Calculated properties

Calculations on the (010) surface of CaScAuTe3 (P21/m) (10.3 Å film) with HISS yield an ionization potential (IP) of 5.02 eV.
With HSE06, we obtain for a (10-10) film of KCoCl3 (about 12 Å thick (on the ordered crystal's own axes), with Na for the outermost K) an ionization potential (IP) of 7.06 eV.
With r2SCAN, we obtain for the (10-10) surface of trigonal Li3CeSb2 (No. 164) (thickness t = 7.9 Å) an ionization potential (IP) of 3.83 eV.
Calculations on the (11-20) surface of rhombohedral ordered Mg0.5Cd0.5Se (No. 166) (thickness t = 7.9 Å) with HSEsol yield an ionization potential (IP) of 5.66 eV.
With r2SCAN+SOC, we obtain for the (11-20) surface of rhombohedral AgGaTe2 (No. 160) (thickness t = 11.1 Å) an ionization potential (IP) of 4.92 eV.
Calculations on the (10-10) surface of hexagonal InAl2P2As (No. 186) (thickness t = 10.4 Å) with PBEsol+D3 yield an ionization potential (IP) of 4.85 eV.
Calculations on a sheet of MgBi2F12 (P-1) (2 layers) with LDA yield an ionization potential (IP) of 10.42 eV.
With LDA, we obtain for the (100) surface of KGeNO (Pca21) (14.4 Å film) an ionization potential (IP) of 4.87 eV.
Calculations on a 2D sheet of TiCl2 with LDA yield an ionization potential (IP) of 4.50 eV.
With HSE06, we obtain for the (11-20) surface of trigonal Cd2HgSSe2 (No. 156) (thickness t = 10.6 Å) an ionization potential (IP) of 6.11 eV.
With r2SCAN+D4, we obtain for the (10-10) surface of trigonal MgCd3Zn2S6 (No. 157) (thickness t = 6.0 Å) an ionization potential (IP) of 6.50 eV.
With LDA+U, we obtain for a 2D sheet of triclinic CuAsO2 (No. 2) (1L nanosheet) an ionization potential (IP) of 5.14 eV.
Calculations on the (110) surface of LiAlO2 (I41/amd) (6.9 Å film) with LDA yield an ionization potential (IP) of 5.83 eV.
Calculations on the (110) surface of cubic KBaSb (No. 216) (thickness t = 8.6 Å) with LDA yield an ionization potential (IP) of 3.20 eV.
Calculations on the (110) surface of NaPbIrH6 (F-43m) (10.4 Å film) with r2SCAN yield an ionization potential (IP) of 5.04 eV.
With r2SCAN+D3(BJ), we obtain for the (11-20) surface of In4PSb3 (R3m) (9.0 Å film) an ionization potential (IP) of 4.93 eV.
With HISS, we obtain for the (10-11) surface of trigonal CaMg2P2O8 (No. 147) (thickness t = 7.7 Å) an ionization potential (IP) of 8.45 eV.
Calculations on a sheet of SrH2S2 (P-3m1) (2 layers) with r2SCAN+D3(BJ) yield an ionization potential (IP) of 5.46 eV.
Calculations on a film with its surfaces parallel to the (100) planes of CsVS3 (≈10-Å-thick layer with the outermost S substituted by Se, indices in the ordered crystal's lattice basis) with LDA yield an ionization potential (IP) of 4.57 eV.
With HISS, we obtain for the (110) surface of cubic Ra2PbTeO6 (No. 225) (thickness t = 6.2 Å) an ionization potential (IP) of 6.37 eV.
With EV93, we obtain for a 2D sheet of trigonal IrSF (No. 156) (N = 2 layers) (remark: doubtful) an ionization potential (IP) of 4.55 eV.
With PBEsol, we obtain for a (100) film of Zn2Ge3O8 (about 10 Å thick (on the ordered crystal's own axes), with Cd for the outermost Zn) an ionization potential (IP) of 4.90 eV.
With HISS, we obtain for the (010) surface of monoclinic Ga2Al2NP3 (No. 8) (thickness t = 5.5 Å) an ionization potential (IP) of 6.05 eV.
Calculations on the (100) surface of orthorhombic SrMgSi (No. 62) (thickness t = 15.5 Å) with TASK yield an ionization potential (IP) of 4.11 eV.